DFT results

* dimer-reconstructed Si(100)-(2×1) surface with each dimer atom capped by one H, etch step (*Si)SiH3 + *Si-H → *Si-*Si + SiH4(g), where the two that stay were already bonded before the step (SiH4 leaving, with a neighbour's H; once the site has reacted with 2 H2), cell area 1.18 nm²: rev-vdW-DF2//r2SCAN+rVV10 (remark: r2SCAN+rVV10 missed its lab check on desorption) reaction energy to the separated products 1.60 eV
* Ru(0001) with 1 ML of H in fcc sites, C atom (in C4H10AlO; bonded to H, O and 2 C) of reacted AlMe2(OiPr) (split into C4H10AlO (on Ru) and CH4 (with H from the slab, with no bond to the surface)), adsorption density 0.99 nm⁻²: r2SCAN on r2SCAN+rVV10 geometries (remark: other products may be lower) Q_Bader of C (ground state) 0.55 e, Bader atomic charge q(C) in the core-hole final state, hole charge counted -0.55 e, adsorbate Bader electron gain in the core-hole state (overstates charge transfer) 0.40
* reaction SiN(C(CH3)(NCH3))(CH3)* → Me-amd* + Si* on Co/Si-terminated CoSi(100), Me-amd: N,N'-dimethylacetamidinate: harmonic transition-state theory on RPBE//rev-vdW-DF2 (remark: no saddle, as the path falls straight to the products) log10 of the forward rate constant in s⁻¹ at 200 °C 13.0, log10 of the forward rate constant in s⁻¹ at 300 °C 13.1, log10 of the forward rate constant in s⁻¹ at 400 °C 13.1, log10 of the backward rate constant in site⁻¹ s⁻¹ at 300 °C and unit coverages 5.1
* amorphous HfO2 with 6.7 OH per 100 Å² of surface, bis(ethylcyclopentadienyl)ruthenium adsorbed on a full inhibitor layer of bis(dimethylamino)dimethylsilane (bound by SiMe2(NMe2)2 + H* → SiC4H12N* + C2H7N; 1.7 per nm²), supercell area of 1.19 nm²: transition-state theory on rev-vdW-DF2//r2SCAN+rVV10 (remark: not checked against measurements; one patch of a glass that a learned potential made; with estimated vibrations) activation energy of non-dissociative desorption at 250 °C (Arrhenius) 0.56 eV, log10 k_des (k_des in s⁻¹) for desorption of the intact molecule at 150 °C 11.5, log10 k_des (k_des in s⁻¹) for desorption of the intact molecule at 250 °C 12.8